| Crystal | Symmetry | System | measured | Theory | Remark | Result |
|---|---|---|---|---|---|---|
| Cd3Hg2S5 | R3m | - | - | Stillinger-Weber (force field) | - | lowest zone-center optical phonon frequency (negative if imaginary) 40.62 cm^-1 |
| monoclinic Ag3Al5 | P2/m | - | - | EAM (force field) | doubtful: it relaxed to a cell whose proportions differ from the given one's by over 8% | lowest zone-center optical phonon frequency (negative if imaginary) 68.56 cm^-1 |
| CaBi2O6 | P-31m | +0.5% biaxial strain in the (0001) plane | - | MACE-MPA-0 (machine-learned potential) | - | lowest zone-center optical phonon frequency (negative if imaginary) 68.65 cm^-1 |
| orthorhombic potassium cyanide (KCN) | Pmmn | - | KCN (cubic, Fm-3m): refractive index 1.41 (at 589 nm) | DFT-PBEsol | - | lowest zone-center optical phonon frequency (negative if imaginary) 54.43 cm^-1; relative permittivity ε_r (electronic contribution, averaged over directions) 2.116; n_avg (long-wavelength limit, mean over directions) 1.454 |
| trigonal tribarium diantimonide (Ba3Sb2) | P-3m1 | - | - | DFT-PBEsol | - | lowest zone-center optical phonon frequency (negative if imaginary) 59.08 cm^-1 |
| Sc2Hf2O7 | C2/m | - | - | DFT-PBEsol | - | lowest zone-center optical phonon frequency (negative if imaginary) 33.63 cm^-1; relative permittivity ε_r (electronic contribution, averaged over directions) 4.042; n_avg (long-wavelength limit, mean over directions) 2.010 |
| ZrSe2 | P63mc | on the lattice of TiSe2 | - | r2SCAN+rVV10 | - | lowest zone-center optical phonon frequency (negative if imaginary) 27.23 cm^-1 |
| orthorhombic ordered Cd0.5Zn0.5Se0.5Te0.5 | I2_12_12_1 | at 8 GPa | - | PBE0-1/3 | - | lowest zone-center optical phonon frequency (negative if imaginary) 30.18 cm^-1 |
| rhombohedral ordered Ge0.125Si0.875 | R3 | - | - | DFT-PBEsol | metallic, and in good metals electrons carry most of the heat; the lattice part leaves out scattering by electrons, so may be too high | lowest zone-center optical phonon frequency (negative if imaginary) 118.3 cm^-1; direction-averaged lattice contribution to the thermal conductivity at 300 K 9.066 W/mK; in-plane (⊥ c) lattice thermal conductivity at 300 K 8.627 W/mK; c-axis κ_lat at 300 K 9.946 W/mK; κ_l,avg (300 K, no isotope scattering) 9.291 W/mK |
| tetragonal ZrTiPd | P4/nmm | +1.6% biaxial strain in the (001) plane | - | MACE-MPA-0 (machine-learned potential) | - | lowest zone-center optical phonon frequency (negative if imaginary) 78.13 cm^-1 |
| tetragonal SrScAg2 | P4/mmm | - | - | DFT-PBEsol | - | lowest zone-center optical phonon frequency (negative if imaginary) 77.25 cm^-1; ab-plane electron-phonon resistivity at 300 K 21.49 micro-ohm cm; phonon-limited resistivity along the c axis at 300 K 29.48 micro-ohm cm; electron-phonon coupling strength λ 0.414; electron mean free path at 300 K 5.255 nm |
| monoclinic BiAlTe3 | P2_1/m | - | - | SOGGA | - | lowest zone-center optical phonon frequency (negative if imaginary) 21.07 cm^-1 |
| monoclinic ordered Cs1.5K0.5LiP | Pm | +3.38% shear strain between [001] and [010] | - | DFT-r2SCAN | - | lowest zone-center optical phonon frequency (negative if imaginary) 38.10 cm^-1; relative permittivity ε_r (electronic contribution, averaged over directions) 5.470; n_avg (long-wavelength limit, mean over directions) 2.339 |
| Cs3TlF4 | R3m | -1% biaxial strain in the (0001) plane | - | DFT-HSE06 | - | lowest zone-center optical phonon frequency (negative if imaginary) 37.16 cm^-1 |
| delafossite silver indium oxide | R-3m | -1.2% uniaxial strain along [1-100] | - | DFT (LDA) | - | lowest zone-center optical phonon frequency (negative if imaginary) 78.15 cm^-1 |
| rhombohedral ordered LiPbP0.5Sb0.5 | R3m | - | - | DFT-PBEsol | - | lowest zone-center optical phonon frequency (negative if imaginary) 13.83 cm^-1 |